Calculated properties

DFT-HSE06 run on O vacancy with 2 F atoms added near the interface between Al2O3 and Ge(001), d = 0.4 Å from interface 1 (upper Ge(001)/a-Al2O3 interface) into amorphous Al2O3 (remark: one site in one model; not checked against measurements) finished: binding energy (positive if bound) relative to 2 separate atoms of interstitial F 5.1 Å into the amorphous Al2O3 (Fermi level at the VBM of Ge) = 2.22 eV, binding energy (positive if bound) relative to 2 separate atoms of interstitial F 5.1 Å into the amorphous Al2O3 (Fermi level at mid-gap of Ge) = 1.55 eV, binding energy (positive if bound) relative to 2 separate atoms of interstitial F 5.1 Å into the amorphous Al2O3 (Fermi level at the CBM of Ge) = 0.89 eV